r²SCAN+rVV10 run on a free-standing (100) film of 6 cation layers cut from monoclinic (P21/c) HfO2, at -3% biaxial strain, bare (remark: not checked against measurements) finished: σ11 for bulk material strained to match the film (axis 1 along the 5.03 Å in-plane cell edge, tension positive) = -15.30 GPa, in-plane normal stress of the equally strained bulk transverse to the 5.03 Å lattice vector (positive in tension) = -9.04 GPa, absolute in-plane shear stress of the equally strained bulk along the 5.03 Å lattice vector = 0.01 GPa, surface stress fxx (x along the 5.03 Å cell edge, tensile > 0) = 2.49 N/m, surface stress perpendicular to the 5.03 Å cell edge (tensile positive) = -0.78 N/m, absolute in-plane shear surface stress parallel to the 5.03 Å cell edge = 0.01 N/m